Computed values

At the LAK on r2SCAN geometries level, an In atom (bonded to 5 O at 2.01 to 2.28 Å) in InGaZnO4 (amorphous) (pristine, quenched model 2) (remark: such values missed their lab check, which had only other elements; a learned potential made the glass; the sign means little, as η is near 1) shows a quadrupole coupling C_Q of ¹¹⁵In of -205 MHz.